Calculated properties

Experiment gives Ga2Mn2S5 (P-3m1) a density of 3.73 g/cm³ (trigonal). We ran r²SCAN+rVV10 on Ga2Mn2S5 (P-3m1) and found that its shear modulus is 25.6 GPa, its Young's modulus (Y) is 65.0 GPa, its Poisson's ratio is 0.27, its mass per unit volume is 3.83 g/cm^3, its bulk modulus (K) is 43.8 GPa and its universal elastic anisotropy index is 1.2.

When NiSrC2 (Amm2) is calculated with r2SCAN, the shear modulus is 71.9 GPa, the Young's modulus (Y) is 176 GPa, the Poisson's ratio is 0.23, the mass per unit volume is 5.04 g/cm^3, the bulk modulus (K) is 103 GPa and the universal elastic anisotropy index is 0.61.

When CaCuScS3 (P21/m) is calculated with r2SCAN, the shear modulus is 37.6 GPa, the Young's modulus (Y) is 95.4 GPa, the Poisson's ratio is 0.27, the mass per unit volume is 3.47 g/cm^3, the bulk modulus (K) is 67.7 GPa and the universal elastic anisotropy index is 0.63.

We ran r2SCAN on Zn4Ag3Mn (P4/mmm) and found that its shear modulus is 31.7 GPa, its Young's modulus (Y) is 86.4 GPa, its Poisson's ratio is 0.36, its mass per unit volume is 8.70 g/cm^3, its bulk modulus (K) is 103 GPa and its universal elastic anisotropy index is 4.9.

We ran r²SCAN+rVV10 on EuPb2I6 (R-3m) and found that its shear modulus is 6.9 GPa, its Young's modulus (Y) is 17.7 GPa, its Poisson's ratio is 0.29, its mass per unit volume is 5.73 g/cm^3, its bulk modulus (K) is 13.6 GPa and its universal elastic anisotropy index is 0.65.

We ran r2SCAN on ZnIr3RhB3 (Pmmm) and found that its shear modulus is 88.7 GPa, its Young's modulus (Y) is 239 GPa, its Poisson's ratio is 0.35, its mass per unit volume is 14.2 g/cm^3, its bulk modulus (K) is 260 GPa and its universal elastic anisotropy index is 1.3.

When Mg2YLa8 (C2/m) is calculated with r2SCAN, the shear modulus is 13.0 GPa, the Young's modulus (Y) is 33.6 GPa, the Poisson's ratio is 0.29, the mass per unit volume is 5.27 g/cm^3, the bulk modulus (K) is 26.5 GPa and the universal elastic anisotropy index is 5.2.

When CrMgF6 (R-3) is calculated with r²SCAN+U, the shear modulus is 36.1 GPa, the Young's modulus (Y) is 76.0 GPa, the Poisson's ratio is 0.05, the mass per unit volume is 3.29 g/cm^3, the bulk modulus (K) is 23.6 GPa and the universal elastic anisotropy index is 2.8.

We ran r2SCAN on Fe2CoPt6 (Fmmm) and found that its shear modulus is 90.6 GPa, its Young's modulus (Y) is 241 GPa, its Poisson's ratio is 0.33, its mass per unit volume is 17.3 g/cm^3, its bulk modulus (K) is 234 GPa and its universal elastic anisotropy index is 0.61.

We ran r2SCAN on TiZr2 (Cmcm) and found that its shear modulus is 43.6 GPa, its Young's modulus (Y) is 114 GPa, its Poisson's ratio is 0.31, its mass per unit volume is 5.96 g/cm^3, its bulk modulus (K) is 99.3 GPa and its universal elastic anisotropy index is 0.11.

We ran r²SCAN+U on AlFeF6 (R-3) and found that its shear modulus is 50.4 GPa, its Young's modulus (Y) is 102 GPa, its Poisson's ratio is 0.01, its mass per unit volume is 3.51 g/cm^3, its bulk modulus (K) is 28.3 GPa and its universal elastic anisotropy index is 2.8.

We ran r²SCAN+rVV10 on MoNb4S10 (R3m) and found that its shear modulus is 30.0 GPa, its Young's modulus (Y) is 75.8 GPa, its Poisson's ratio is 0.26, its mass per unit volume is 4.51 g/cm^3, its bulk modulus (K) is 39.0 GPa and its universal elastic anisotropy index is 5.0.

We ran r²SCAN+rVV10 on Y6Sb2PTe3 (C2/m) and found that its shear modulus is 41.7 GPa, its Young's modulus (Y) is 104 GPa, its Poisson's ratio is 0.24, its mass per unit volume is 5.84 g/cm^3, its bulk modulus (K) is 67.5 GPa and its universal elastic anisotropy index is 1.0.

Experiment gives Pb2Li7 (hexagonal, P321) a density of 4.53 g/cm³ (helium displacement densitometer). When Pb2Li7 (P-3m1) is calculated with r2SCAN, the shear modulus is 20.5 GPa, the Young's modulus (Y) is 48.7 GPa, the Poisson's ratio is 0.19, the mass per unit volume is 4.63 g/cm^3, the bulk modulus (K) is 25.9 GPa and the universal elastic anisotropy index is 1.5.

We ran r2SCAN on Ba2Sr3GaAl5 (P-6m2) and found that its shear modulus is 17.3 GPa, its Young's modulus (Y) is 44.3 GPa, its Poisson's ratio is 0.28, its mass per unit volume is 3.75 g/cm^3, its bulk modulus (K) is 33.2 GPa and its universal elastic anisotropy index is 0.12.

When Fe2Co4AlSi (R-3m) is calculated with r2SCAN, the shear modulus is 125 GPa, the Young's modulus (Y) is 314 GPa, the Poisson's ratio is 0.26, the mass per unit volume is 7.50 g/cm^3, the bulk modulus (K) is 219 GPa and the universal elastic anisotropy index is 0.55.

When InNi4Y2Ge3 (P-4m2) is calculated with r2SCAN, the shear modulus is 48.1 GPa, the Young's modulus (Y) is 128 GPa, the Poisson's ratio is 0.33, the mass per unit volume is 7.49 g/cm^3, the bulk modulus (K) is 127 GPa and the universal elastic anisotropy index is 0.28.

We ran r2SCAN on Sc2Se3O10 (P2_1/c) and found that its shear modulus is 30.7 GPa, its Young's modulus (Y) is 76.9 GPa, its Poisson's ratio is 0.25, its mass per unit volume is 3.66 g/cm^3, its bulk modulus (K) is 49.1 GPa and its universal elastic anisotropy index is 0.92.

When Ag5PO4Se (P4/nmm) is calculated with r2SCAN, the shear modulus is 21.8 GPa, the Young's modulus (Y) is 59.3 GPa, the Poisson's ratio is 0.36, the mass per unit volume is 6.88 g/cm^3, the bulk modulus (K) is 69.6 GPa and the universal elastic anisotropy index is 0.28.

We ran r2SCAN on GaPd2La (R-3m) and found that its shear modulus is 29.3 GPa, its Young's modulus (Y) is 79.3 GPa, its Poisson's ratio is 0.36, its mass per unit volume is 8.44 g/cm^3, its bulk modulus (K) is 89.8 GPa and its universal elastic anisotropy index is 0.43.

We ran r2SCAN on SrMg2In6 (Immm) and found that its shear modulus is 17.7 GPa, its Young's modulus (Y) is 46.4 GPa, its Poisson's ratio is 0.31, its mass per unit volume is 5.53 g/cm^3, its bulk modulus (K) is 40.6 GPa and its universal elastic anisotropy index is 0.85.

We ran r2SCAN on Ti3Ni5P4 (Pm) and found that its shear modulus is 87.8 GPa, its Young's modulus (Y) is 230 GPa, its Poisson's ratio is 0.31, its mass per unit volume is 6.47 g/cm^3, its bulk modulus (K) is 199 GPa and its universal elastic anisotropy index is 0.11.

Experimentally, TaH (phase not stated) has a density of 15.1 g/cm³ (given as specific gravity). We ran r2SCAN on TaH (Cccm) and found that its shear modulus is 76.6 GPa, its Young's modulus (Y) is 205 GPa, its Poisson's ratio is 0.34, its mass per unit volume is 14.8 g/cm^3, its bulk modulus (K) is 212 GPa and its universal elastic anisotropy index is 0.14.

When Mo2VSi (Ama2) is calculated with r2SCAN, the shear modulus is 142 GPa, the Young's modulus (Y) is 359 GPa, the Poisson's ratio is 0.26, the mass per unit volume is 8.07 g/cm^3, the bulk modulus (K) is 249 GPa and the universal elastic anisotropy index is 0.09.